Calculated properties

- potassium chloride, (1 1 0) face, 11.0 Å slab: DFT-PBEsol EA 1.37 eV [measured: KCl (Fm-3m): electron affinity = 0.4 eV]